Computed values

reaction Ru(acac)2(CO)2* → Ru(acac)2(CO)* + CO* on Ru(10-15) precovered with 5.9 CO per nm², 1.69 nm² cell, acac: acetylacetonate; rev-vdW-DF2; Ru-C separation at the saddle point for the dissociating bond 2.64 Å; modulus of the imaginary harmonic frequency of the transition structure on a rigid slab 46 1/cm; q_ads(TS), net Bader charge -0.37 e; ZPE correction to the forward barrier -0.01 eV